Calculated properties

Formula, Space group, System, Method, Remark, Result
tungsten cobalt germanide (WCoGe), "Pnma, no. 62", -, N12, -, average volume per atom 13.1 A^3/atom
AgCuSeO4, "I-4, no. 82", -, PBEsol, -, average volume per atom 14.0 A^3/atom
YFe2O6, P-31m, -, HSE06, -, calculated band gap Eg 0.00 eV
Co3CuIn2 intermetallic, "P3m1, no. 156", -, HSE06, -, calculated band gap Eg 0.00 eV
molybdenum chromium gallium carbide (MoCrGaC), "P-3m1, no. 164", -, r2SCAN+rVV10, -, average volume per atom 11.9 A^3/atom
V3In intermetallic, "P4/mmm, no. 123", -, PBEsol, -, C13 114.3 GPa; C33 212.5 GPa; C44 80.79 GPa; Hill-averaged Poisson ratio 0.289; polycrystalline longitudinal elastic wave velocity vl 5.855 km/s; polycrystalline transverse sound velocity 3.187 km/s
AsIn2AlO6, "R3, no. 146", -, r2SCAN, -, average volume per atom 11.9 A^3/atom
C16H6Cl2N4, "P21/c, no. 14", -, RS-DDH, -, calculated band gap Eg 2.91 eV
LuNbO4, P2/c, on the lattice of BiNbO4, HSE06, -, calculated Eg (direct) 5.204 eV
Pb6Si3C, "R3m, no. 160", -, r2SCAN, -, ΔHf 0.66 eV per atom
WRu3CoSi5, P4mm, -, HSE06, -, average volume per atom 12.2 A^3/atom
Ir3Al intermetallic, "I4/mcm, no. 140", -, PBEsol, -, N(E) within ~0.4 eV of EF 0.814 states/eV per atom
MgTaRuIr, F-43m, -, PBEsol, -, minimum optical phonon frequency ω_min at the Γ point (imaginary modes negative) 156.0 cm⁻¹
Mn5Pd intermetallic, "P-3m1, no. 164", at the lattice parameters of Co5Pd, PBEsol, doubtful, total magnetic moment per atom 0.16 μB per atom
yttrium scandium antimonide (YScSb), "P4/nmm, no. 129", -, r2SCAN, -, C33 156.8 GPa; C44 41.95 GPa; Hill-averaged Poisson ratio 0.244; polycrystalline longitudinal elastic wave velocity vl 4.963 km/s; polycrystalline transverse sound velocity 2.886 km/s; Debye temperature derived from elastic moduli 323.1 K
YWO4, Cmmm, "+3% biaxial strain in the (010) plane, other dimensions held", TASK, -, calculated band gap Eg 0.00 eV
Mo2VReTe8, Imm2, -, HSE06, -, calculated band gap Eg 0.91 eV
SnGe4S3Te2, R3m, -, TPSS, -, direction-averaged hole mass mh (harmonic mean) 0.395 m_e
calcium scandium silver telluride (CaScAgTe3), "Cmcm, no. 63", at the lattice parameters of SrScAgTe3, HSE06, -, calculated Eg (direct) 1.239 eV
Zr2TiS2Se4, "P3m1, no. 156", -, r2SCAN+D3(BJ), -, average volume per atom 23.4 A^3/atom
C10H10Cl4N2Pt, "C2/m, no. 12", under 6 GPa pressure, DD-PBE0, -, calculated Eg (direct) 2.836 eV
HfTa2S2Se4, "P3m1, no. 156", -, HSE06+D3(BJ), doubtful: it includes the strain energy of another functional's geometry, ΔHf -1.13 eV per atom
bismuth lanthanum gallium oxide (Bi2LaGaO6), "R3, no. 146", -, HSE06, -, calculated band gap Eg 4.12 eV
ordered CdS0.25Se0.5Te0.25, "P-4m2, no. 115", -, r2SCAN, -, calculated band gap Eg 0.93 eV